Computed values

RhGaSb (F-43m, no. 216), Si-on-Sb substitution, 1/8 substitution | r²SCAN-L | density of states within about 0.4 eV of the Fermi level 0.419 states/eV per atom
Ru2Co2NiSi10 (C2/m) | DFT-r2SCAN | density of states within about 0.4 eV of the Fermi level 0.263 states/eV per atom
CaNb<sub>2</sub>Ir<sub>2</sub> (I4/mmm, no. 139), Pd-on-Ir substitution, 1/10 substitution | HISS | density of states within about 0.4 eV of the Fermi level 0.403 states/eV per atom
Ti<sub>6</sub>C<sub>2</sub>N (P4<sub>2</sub>/mnm, no. 136) | DFT-r2SCAN | density of states within about 0.4 eV of the Fermi level 0.561 states/eV per atom | shear modulus (Hill average) 124.8 GPa | Young's modulus (Hill average) 310.3 GPa | elastic constant C11 333.6 GPa | elastic constant C12 152.2 GPa | elastic constant C13 106.8 GPa
YZnGa<sub>5</sub> (P4/mmm, no. 123) | r²SCAN+D3(BJ) | density of states within about 0.4 eV of the Fermi level 0.320 states/eV per atom
L12 AuCu<sub>3</sub> (Pm-3m, no. 221), Ge-on-Au substitution, 1/8 substitution | r²SCAN+D3(BJ) | density of states within about 0.4 eV of the Fermi level 0.283 states/eV per atom
Pd<sub>2</sub>CuSn (Pmmm, no. 47), neutral Cu monovacancy (next to 8 Pd and 4 Sn), 32-atom simulation cell | DFT-PBEsol | density of states within about 0.4 eV of the Fermi level 0.439 states/eV per atom
NaAlSi (P4/nmm, no. 129) | WC | density of states within about 0.4 eV of the Fermi level 0.151 states/eV per atom